DFT results

Crystal, Space group, Case, Theory, Valence band maximum below the vacuum level [eV]
InAs3O9, P21/c, (001) surface, r²SCAN, 8.52